Simulation summary

Within r2SCAN molecular dynamics, the recoil ejection of SiH2 from the surface of pristine Si(100) in the p(2×2) buckled-dimer reconstruction after an uptake of 5.1 HBr nm⁻² (outward momentum normal to the surface imparted to the entire SiH2 moiety, attached via 2 Si–Si bonds with its Si lying 2.05 Å beneath the topmost atom, 1.18 nm² simulation cell, 0 K) (remark: this method missed its lab check on differences between elements' cohesive energies; the threshold for a recoil of one of its atoms alone could be quite different) is found to have a recoil ejection threshold of 6.02 eV and an Eth(recoil)/E_removal(frozen atoms) of 1.17.
The recoil ejection of Al from the surface of pristine Al(111) after an uptake of 10.9 O atoms nm⁻² (Al launched straight out along the surface normal, 9×Al-Al + 3×Al-O bonds, 0.68 Å under the highest atom, A = 0.83 nm², T = 0 K) was studied in r2SCAN molecular dynamics (remark: this method missed its lab check on differences between elements' cohesive energies), where its recoil ejection threshold equals 9.03 eV and its Eth(recoil)/E_removal(frozen atoms) equals 1.12.
Within r2SCAN molecular dynamics, the recoil ejection of Br from the surface of bare amorphous InGaZnO4 plus 3.4 HBr/nm² (1.16 nm² slab at 0 K, outermost Br launched along the outward normal, 1 bond to substrate In) (remark: not checked against measurements; the fragment may still share charge with the slab where its flight was stopped; a learned potential made the glass) is found to have a recoil ejection threshold of 4.48 eV and an Eth(recoil)/E_removal(frozen atoms) of 1.19.
The recoil ejection of Cl from the surface of hydroxylated monoclinic HfO2(001), with 7.6 bridging OH per nm², then modified (added HCl: 5.7 per nm²) (kick along the outward normal to the Cl atom, which has no covalent bonds to the surface and is outermost, 1.06 nm² cell at 0 K) was studied in r2SCAN molecular dynamics (remark: not checked against measurements; it's an ion on the surface but leaves neutral, so this includes moving an electron), where its recoil ejection threshold equals 5.45 eV and its Eth(recoil)/E_removal(frozen atoms) equals 0.99.